Calculated properties

According to TASK, extra F atom at an interstitial site near the amorphous HfO2/amorphous InGaZn4O7 interface (6.1 Å into the amorphous InGaZn4O7 from interface 1, bonded to 1 In + 1 Zn at charge -1) (remark: one site in one model; shallow levels aren't counted) has a charge state stable throughout the band gap of amorphous InGaZn4O7 of -1 e.